First-principles data

| Crystal | Method | Remark | Work of separation [J/m²] |
|---|---|---|---|
| GeSb2Te4 (0001) covered by tetragonal MoO2 (101) | r²SCAN+rVV10 | this method failed a lab check: work of separation | 0.68 |